## AlI3* on Al/Ir-terminated IrAl(110) precovered with 4.9 I*/nm², 1.02 nm² cell
r2SCAN+rVV10//rev-vdW-DF2 results
remark: the same calculation in rev-vdW-DF2 missed its lab check on clean surfaces
surface binding energy of the adsorbate, E_b (negative if bound): -0.88 eV

## magnesium oxide (Fm-3m), Nb substitutional on Mg, net spin 1 μB at charge +2 and 2 μB at charge +1
r2SCAN results
remark: such values missed their lab check
ΔE_rel at q = +2, initial geometry q = +1: 1.19 eV
S (q = +2, from the q = +1 geometry): 14
effective phonon energy at charge +2, +2/+1 configuration coordinate: 79 meV
ΔE_rel at q = +1, initial geometry q = +2: 1.25 eV
S (q = +1, from the q = +2 geometry): 15
effective phonon energy at charge +1, +2/+1 configuration coordinate: 77 meV